DFT results

With PBEsol on r²SCAN+rVV10 geometries, we obtain for an unsupported (110) thin film of fluorite-structured CeO2 (Fm-3m) with 8 cation layers (surface loading of 2 H2O for every 42 Å² of each face) (remark: not checked against measurements) an energy relative to the bulk cubic (fluorite, Fm-3m) phase and free H2O at 0 K of 122.4 meV per cation.